Y3Sc3AuSi2 (P-62m) by GGA-PBEsol → calculated band gap 0.00 eV
Hf2MoS6 (R-3, #148) by LDA (VWN) → calculated band gap 0.00 eV
SnZrTe4 (I-4, #82), in the TiSnTe4 lattice by HISS+SOC → calculated band gap 0.86 eV
Fe6AlGaSi4 (I4/mmm), +3% uniaxial strain along [001], other dimensions held by HSEsol → calculated band gap 0.00 eV
BiAg5Ba2Se5S (Cm, #8) by DD-RSH-CAM+SOC → calculated band gap 1.40 eV
ZnV3 (Pm-3n, #223) by AM05 → calculated band gap 0.00 eV
wurtzite MgSe (P63mc, #186), (11-20) plane strained biaxially by +1.5%, remaining dimensions unchanged by r2SCAN meta-GGA → calculated band gap 3.23 eV; vs expt.: unstrained MgSe (zinc blende, F-43m): band gap = 4.05 eV (300 K)
AlZr2C (C2/m, #12) by HSE06 hybrid DFT → calculated band gap 0.00 eV
Mg2SSe (R-3m, #166) by mBJ → calculated band gap 3.02 eV
chalcopyrite AlCuS2 (I-42d, #122), +3% [001] uniaxial strain, lateral dimensions fixed by HISS → calculated band gap 3.66 eV; vs expt.: unstrained AlCuS2 (chalcopyrite, I-42d): band gap = 3.49 eV (300 K, direct, electroreflectance)
PtCuAl2 (Fm-3m) by HSE06 hybrid DFT → calculated band gap 0.00 eV
Al3NAs2 (Imm2, #44) by GGA-PBEsol → calculated band gap 0.00 eV